DFT results

clean anatase TiO2(101) surface, ordered monolayer of the thiol C12H10S (R-SH → RS* + H*, R = biphenyl-4-yl, H* on a surface anion), 5.17 molecules/nm², 2 per cell / BEEF-vdW on rev-vdW-DF2 geometries (remark: this kind of calculation missed its lab check; such changes were mostly too negative) / change in work function on coating (the step in the vacuum level, with no band bending) -1.02 eV
clean alpha-Al2O3 (0001), ordered monolayer of the carboxylic acid C7H6O2 (R-COOH → RCOO* + H*, R = phenyl, H* on a surface anion), 5.11 molecules/nm², 2 per cell / rev-vdW-DF2 (remark: this kind of calculation missed its lab check; such changes were mostly too negative) / change in work function on coating (the step in the vacuum level, with no band bending) -1.72 eV
clean copper (111) surface, ordered monolayer of the phosphonic acid C4H11O3P (R-PO(OH)2 → RPO3* + H2, R = butyl), 4.55 molecules/nm², 1 per cell / r2SCAN+rVV10 on rev-vdW-DF2 geometries (remark: this kind of calculation missed its lab check; such changes were mostly too negative) / change in work function on coating -1.17 eV
Si(111), with one H on each top Si atom, ordered monolayer of the alkyne C8H6 (Si-H* + R-C≡CH → Si-CH=CHR*, R = phenyl), 3.13 molecules per nm², 2 per cell / r2SCAN+rVV10 on rev-vdW-DF2 geometries (remark: this kind of calculation missed its lab check; such changes were mostly too negative) / change in work function on coating (the step in the vacuum level, with no band bending) -0.83 eV